Within r2SCAN+rVV10, a Co atom occupying a Ni lattice site (Co_Ni) (site 1 of 2) in Ni3Al2 (space group No. 43) (1 out of 18) is found to have a near-Fermi-level density of states (DOS, window half-width ≈ 0.4 eV) of 0.662 states/eV per atom.
The (100) surface of MgCd2O3 (space group Cmc21) (10.5 Å film) was studied in r²SCAN, where its theoretical band gap equals 1.5 eV.
the Zn4Al3(0001) surface (space group No. 176) (d_slab = 4.6 Å) was studied in HLE17 (remark: doubtful), where its near-Fermi-level density of states (DOS, window half-width ≈ 0.2 eV) equals 0.508 states/eV per atom.
Within PBEsol, an Al atom occupying a Zn lattice site (Al_Zn) in ordered Mg0.25Cd0.25Zn0.5S (space group No. 121) (1 out of 8) is found to have a substitution energy of 0.7 eV.
Within HISS, Sc6AsS5 (space group No. 12) is found to have a theoretical band gap of 0.0 eV.
Within HSE06, a (11-20) film of BaMoF6 (about 11 Å thick (on the ordered crystal's own axes), with Cl for the outermost F) is found to have a theoretical band gap of 0.6 eV.
Within PBEsol, the Co3PdNi2(110) surface (space group No. 123) (d_slab = 7.1 Å) is found to have a net spin moment of 1.2 μB per atom.
Within LDA, a Mn atom occupying a Mo lattice site (Mn_Mo) in D019 MoIr3 (1 out of 6) is found to have a near-Fermi-level density of states (DOS, window half-width ≈ 0.4 eV) of 0.642 states/eV per atom, a spin polarization near EF of 15.76 %, a total spin moment ms of the cell of 3.252 μB and a largest atomic spin magnetic moment of 2.796 μB.
Within r²SCAN, ScSi2NbO8 (space group No. 82) is found to have an a-axis lattice constant of 4.662 Å and a lattice constant c of 10.39 Å.
Within HISS, a neutral Ag-site vacancy (V_Ag) (next to 8 Ag, 4 Mg and 2 Y) in MgY2Ag5 (space group No. 139) (32-site supercell) is found to have a near-Fermi-level density of states (DOS, window half-width ≈ 0.4 eV) of 0.427 states/eV per atom.
Within r²SCAN, an Os atom occupying a Fe lattice site (Os_Fe) in V4FeGe3 (space group No. 15) (1 out of 4) (remark: doubtful) is found to have an a-axis lattice constant of 10.64 Å, a lattice parameter b of 9.481 Å and a lattice constant c of 4.815 Å.
A Sn atom occupying an Al lattice site (Sn_Al) in Co2NiAl (space group No. 123) (1 out of 8) was studied in BEEF-vdW, where its near-Fermi-level density of states (DOS, window half-width ≈ 0.4 eV) equals 1.126 states/eV per atom, its spin polarization near EF equals -66.52 %, its total spin moment ms of the cell equals 22.13 μB and its largest atomic spin magnetic moment equals 1.359 μB.
Within PBEsol, the SrNi4In2(101) surface (space group No. 140) (d_slab = 11.0 Å) is found to have an E_vac − EF of 3.7 eV.
A neutral Al-site vacancy (V_Al) in Y2PtAl (space group No. 123) (32-site supercell) was studied in PBEsol, where its near-Fermi-level density of states (DOS, window half-width ≈ 0.4 eV) equals 0.532 states/eV per atom.
A neutral O-site vacancy (V_O) (site 4 of 4) in CaMg2Ti2O7 (space group No. 44) (24-site supercell) was studied in PBEsol (remark: doubtful: the moment doesn't fit the electron count, so bands are partly filled on this k-mesh), where its total spin moment ms of the cell equals 1.75 μB and its largest atomic spin magnetic moment equals 0.405 μB.
A P atom occupying a S lattice site (P_S) (site 5 of 7) in ordered Cd0.625Zn0.375S0.875Se0.125 (space group No. 156) (1 out of 21) was studied in r2SCAN+rVV10 (remark: doubtful), where its total spin moment ms of the cell equals 0.500 μB and its largest atomic spin magnetic moment equals 0.117 μB.
Within TM, Fe4Pt3Pd2 (space group No. 12) is found to have a theoretical band gap of 0.0 eV.
Within MACE-MPA-0 (machine-learned potential), Sc2Al4As5Se (space group No. 5) is found to have a max. Γ phonon freq. (computed cell) of 268.8 1/cm and a mixing enthalpy with respect to C2/m Sc6As5Se and C2/m Al6As5Se of 80.89 meV per atom.
Within r²SCAN, the (100) surface of SrScIn (space group P4/nmm) (7.4 Å film) is found to have an E_vac − EF of 3.3 eV.
YFeCrSi2 (space group I-4m2) was studied in PBEsol, where its elastic constant C12 equals 130.4 GPa, its elastic constant C13 equals 101.7 GPa, its elastic constant C33 equals 216.7 GPa, its elastic constant C44 equals 87.94 GPa, its νH equals 0.291 and its longitudinal wave velocity of the polycrystalline aggregate equals 6.504 km/s.
Within r²SCAN, ZrTiO4 (space group Cm) is found to have a volume per atom of 13 Å³ per atom.
An In atom occupying a Cr lattice site (In_Cr) in B1 chromium nitride (1 out of 16) was studied in HSE06 (remark: not the ground state; doubtful), where its total spin moment ms of the cell equals 45 μB.
the Y4SiSe3(100) surface (space group No. 139) (d_slab = 8.6 Å) was studied in PBEsol, where its E_vac − EF equals 3.0 eV.
An As atom occupying a Te lattice site (As_Te) (next to 4 Pb and 2 Sn) in PbSnSTe (space group No. 2) (1 out of 8) was studied in LDA (remark: doubtful: it includes the strain energy of another functional's geometry), where its substitution energy equals 0.7 eV.
Within r²SCAN, a neutral Si-site vacancy (V_Si) (site 3 of 6) in Sn2Si6C7Ge (space group No. 8) (32-site supercell) (remark: doubtful: the cell, or its vacuum, may be too small for this result) is found to have an average outward displacement of the defect's nearest neighbors of 0.538 Å and a maximum change in position of a host atom of 0.937 Å.
Within rVV10, FeTa2S6 (space group No. 12) is found to have a theoretical band gap of 0.0 eV.
Within LDA, RbTlIn2I2Cl2 (space group No. 10) (remark: doubtful) is found to have a me* of 0.42 m0.
The (110) surface of CoAgCu (space group C2/m) (10.1 Å film) was studied in r2SCAN+rVV10, where its E_vac − EF equals 4.1 eV.
Within PBEsol, the RhBi2(001) surface (space group No. 14) (d_slab = 6.2 Å) is found to have a surface energy per unit area of 0.3 J/m².
the NaCl-type gallium telluride(110) surface (d_slab = 6.1 Å) was studied in LDA, where its near-Fermi-level density of states (DOS, window half-width ≈ 0.2 eV) equals 0.516 states/eV per atom.
FePd4 (space group No. 87) was studied in r2SCAN+SOC, where its theoretical band gap equals 0.0 eV.
Within r²SCAN, the GaAlSSe2(010) surface (space group No. 9) (d_slab = 17.2 Å) is found to have a surface energy per unit area of 0.4 J/m².